We ran r2SCAN meta-GGA on the calcium iron germanide CaFe4Ge6 (I-42m, #121) and found that its normalized volume derivative of the magnetic moment, (V/M)(dM/dV) is 2.50 and its inverse volume compressibility is 99.1 GPa.

We ran r2SCAN meta-GGA on Y2Th (R-3m) and found that its shortest Y–Th bond length is 3.50 angstrom.